orthorhombic BaSi₂O₅(100) covered by rhombohedral RbHoO₂(10-14); r2SCAN+rVV10 with HSE06 band edges (remark: 4f levels left out); valence offset (film less substrate) 1.95 eV; conduction offset (film less substrate) 0.330 eV
CaGa₄O₇ in C2/c, #15; hybrid DFT (HSE06); calculated least direct gap 4.48 eV; calculated band gap with spin-orbit coupling 4.48 eV
CsCl-type NdZn(100)/cubic GaP(100) stack; r2SCAN+rVV10; shortest distance across 2.46 Å; interface dipole -1.80 eV
tetragonal Sm₂O₂Te(101)/hexagonal MoSe₂(0001) stack; r2SCAN+rVV10; work of separation 0.535 J/m²; shortest distance across 3.09 Å; interface dipole -1.82 eV
Ta(110) in contact with HfO₂(100) (polar orthorhombic hafnia structure); r2SCAN+rVV10; spacing 1.39 Å
PbAl₂O₄ in Ama2, #40; QSGW; least direct gap by QSGW 7.54 eV
cubic VN(100) on top of rhombohedral Sb₂TeSe₂(0001); r2SCAN+rVV10 with HSE06 band edges (remark: this method failed a lab check: a barrier's change between two metals on one substrate); hole barrier 0.732 eV
I-42m Ag2BaGeS4(100) on R-3m NaTmS2(0001); r2SCAN+rVV10; work of separation 0.299 J/m²; shortest distance across 2.91 Å; interface dipole 1.19 eV
P4/nmm LaCuOS(102) on Fd-3m Si(100); r2SCAN+rVV10 with HSE06 band edges; valence offset (film less substrate) -0.515 eV; conduction offset (film less substrate) 1.23 eV
cubic Co₂MnSi(110)/cubic MgAl₂O₄(110) stack; r2SCAN+rVV10 (remark: this method failed a lab check: work of separation); work of separation 1.49 J/m²
Y3ScO in Pm-3m; DFT (r2SCAN); density 4.64 g/cm³; energy above competing phases 97 meV/atom; cohesive energy 5.04 eV/atom; states at Fermi level 0.87 per eV per atom
cubic CaSe(100)/tetragonal AlInAs₂(001) [zincblende (100)] stack; r2SCAN+rVV10; work of separation 0.821 J/m²; shortest distance across 3.04 Å; interface dipole -1.14 eV
monoclinic LuNbO₄(110) covered by cubic CdTe(110); r2SCAN+rVV10 with HSE06 band edges; valence offset (film less substrate) 1.97 eV; conduction offset (film less substrate) -1.95 eV
Al3Pt on amorphous SiO2; r2SCAN with HSE06 band edges (remark: a learned potential made the glass; doubtful); hole barrier 5.13 eV
cubic AlAs(110) covered by vacancy-ordered double perovskite Cs₂ZrCl₆(110); r2SCAN+rVV10 with HSE06 band edges; valence offset (film less substrate) -3.30 eV; conduction offset (film less substrate) -0.357 eV
trigonal CaCd₂Sb₂(0001) covered by trigonal HfS₂(0001); r2SCAN+rVV10 with HSE06 band edges; valence offset (film less substrate) -1.62 eV; conduction offset (film less substrate) -0.349 eV
cubic ErSb(100)/cubic Ge(100) stack; r2SCAN+rVV10 (remark: this method failed a lab check: work of separation); work of separation 1.24 J/m²
hexagonal MoS₂(0001)/orthorhombic KO(111) stack; r2SCAN+rVV10; work of separation 0.355 J/m²; shortest distance across 3.12 Å; interface dipole 2.50 eV
cubic SrS(100) covered by orthorhombic YBO₃(100); r2SCAN+rVV10 with HSE06 band edges; valence offset (film less substrate) -1.82 eV; conduction offset (film less substrate) 1.88 eV
orthorhombic NiGe(001)/orthorhombic Rh₂O₃(100) stack; r2SCAN+rVV10; shortest distance across 1.84 Å; interface dipole -0.108 eV
scheelite CaWO₄(001)/cubic C(100) stack; r2SCAN+rVV10; work of separation 1.41 J/m²; shortest distance across 1.43 Å; interface dipole -1.59 eV
tetragonal Bi₂OS₂(001) covered by cubic Si(100); r2SCAN+rVV10 with HSE06 band edges; valence offset (film less substrate) 0.811 eV; conduction offset (film less substrate) 0.988 eV
tetragonal Pd₄S(001)/cubic Dy₂O₃(110) stack; r2SCAN+rVV10 (remark: this method failed a lab check: work of separation); work of separation 1.57 J/m²
In2Se3-tet on MoS2; HSE06 with r2SCAN's spin-orbit shift; calculated lower sheet's gap 2.07 eV; calculated upper sheet's gap 1.50 eV
rock-salt ThP(100)/cubic TaN(100) stack; r2SCAN+rVV10; work of separation 1.53 J/m²; shortest distance across 2.54 Å; contact potential -0.284 eV
AuCu3-type TmIn₃(100)/half-Heusler LiAlGe(110) stack; r2SCAN+rVV10 (remark: this method failed a lab check: work of separation); work of separation 1.34 J/m²
orthorhombic PtGe(001) on top of cubic ZnSe(100); r2SCAN+rVV10 with HSE06 band edges (remark: this method failed a lab check: a barrier's change between two metals on one substrate); electron barrier 1.07 eV; hole barrier 1.27 eV
tetragonal Bi₂OS₂(001) covered by cubic PbSe(100); r2SCAN+rVV10 with HSE06 band edges; valence offset (film less substrate) 0.905 eV; conduction offset (film less substrate) 0.276 eV
tetragonal CuAlSe₂(110)/tetragonal SnO(001) stack; r2SCAN+rVV10; work of separation 0.405 J/m²; shortest distance across 2.57 Å; interface dipole 1.02 eV
cubic BeSe(110)/M'-GdTaO₄(001) stack; r2SCAN+rVV10; work of separation 1.15 J/m²; shortest distance across 1.50 Å; interface dipole 0.455 eV
Ba3Ni on amorphous Al2O3; DFT (r2SCAN) (remark: a learned potential made the glass); work function of the parted electrode 2.28 eV
orthorhombic Pd₃Te₂(010)/CsCl-type NdCd(110) stack; r2SCAN+rVV10; work of separation 2.40 J/m²; shortest distance across 2.78 Å; contact potential 1.11 eV